Simulation summary

tetragonal Au4Sr2Ba (I-42d) / r²SCAN / ħω_p 2.32 eV / v_F,rms 4.00 ×10⁵ m/s / resistivity–mean free path product (ρλ) 38.9 ×10⁻¹⁶ Ω m² / minimum plasma frequency 2.29 eV / maximum Drude plasma frequency 2.38 eV / figure of merit ρλ along the optimal transport axis 38.7 ×10⁻¹⁶ Ω m²